monoclinic HfO2 (P21/c), La on Hf's site next to W on Hf's site, charge 0, spin 1/2, about C1 symmetry, nucleus: Hf with 7 O at 2.04 to 2.39 Å, 3.47 Å from the atom with the most spin / DFT-HSE06 (remark: hardly checked against measurements for such a metal; the isotropic part lacks core polarization) / ¹⁷⁷Hf Fermi contact hyperfine interaction 7.07 MHz / ¹⁷⁷Hf dipolar HFC A_dip (A∥ = A_iso + 2A_dip) 0.65 MHz